Calculated properties

We ran rev-vdW-DF2 on the dissociation of adsorbed CH3 into adsorbed CH2 and H on Ru(10-15) with 7.4 preadsorbed CH3 per nm² (1.35 nm² cell) (remark: not checked against measurements) and found that its ΔEr (each adsorbed species calculated separately) is -0.23 eV.
We ran rev-vdW-DF2 on the W(110) surface reaction step WCl5(s) + Si(CH3)3(s) → WCl4(s) + SiCl(CH3)3(s), with (s) denoting an adsorbed surface species (remark: this method puts whole depositions too far uphill) and found that its ΔEr (each adsorbed species calculated separately) is 0.65 eV.
We ran r2SCAN+rVV10//rev-vdW-DF2 on the reaction Rh(cod)(Cp)* → Rh(cod)* + (Cp)* on Rh(100) (cod: 1,5-cyclooctadiene) (remark: this method puts whole depositions too far uphill) and found that its ΔEr (each adsorbed species calculated separately) is -2.69 eV.
We ran optB88-vdW//rev-vdW-DF2 on the reaction SiH3CH3* → CH3* + SiH3* on Ni/Si-terminated NiSi(111) precovered with 8.6 CO per nm² (1.16 nm² cell) (remark: not checked against measurements; the surface itself rearranges; the layer rearranges into a higher form than its reference, and a lower one may exist) and found that its ΔEr (each adsorbed species calculated separately) is -0.37 eV.
When *IrF6 → *IrF5 + *F over Ir(100) is calculated with optB88-vdW//rev-vdW-DF2 (remark: this method puts whole depositions too far uphill), the ΔEr (each adsorbed species calculated separately) is -1.35 eV.
We ran rev-vdW-DF2 on the reaction TiCpCl3* + SiI3* → TiCpCl2* + SiClI3* on Si-terminated C49-TiSi2(021) (axes a < c < b) (remark: this method puts whole depositions too far uphill; an adsorbed state has a lower form, perhaps behind a barrier; the surface itself rearranges; an adsorbate has partly split) and found that its ΔEr (each adsorbed species calculated separately) is -0.23 eV.
When Al(CH3CH(CH2)CH3)(CH2CHCH2)* → Al(CH3CH(CH2)CH3)* + CH2CHCH2* on the Al-terminated Ni2Al3(10-11) surface is calculated with rev-vdW-DF2 (remark: this method puts whole depositions too far uphill), the ΔEr (each adsorbed species calculated separately) is -0.64 eV.
When the reaction Hf(N(CH3)2)3(NH3)* → Hf(HN(CH3)2)(N(CH3)2)2(NH2)* on Hf/N-terminated HfN(100) is calculated with RPBE//rev-vdW-DF2 (remark: this method puts whole depositions too far uphill), the ΔEr (each adsorbed species calculated separately) is -0.95 eV.